First-principles data

Sn5InAu4 (Immm)
functional: r2SCAN meta-GGA
Sn 5s orbital occupancy per atom: 1.7
Sn 5s-band center vs. EF (occupied states): -7.02 eV
Sn 5p orbital occupancy per atom: 2.5
Sn 5p-band center vs. EF (occupied states): -3.29 eV

Cs6SI2Cl2 (C2/m)
functional: r2SCAN+rVV10
Cs 5p orbital occupancy per atom: 6.0
occupied Cs 5p band centre relative to the VBM: -8.46 eV
S 3p orbital occupancy per atom: 5.5
occupied S 3p band centre relative to the VBM: -0.02 eV
I 5p orbital occupancy per atom: 5.8
occupied I 5p band centre relative to the VBM: -2.05 eV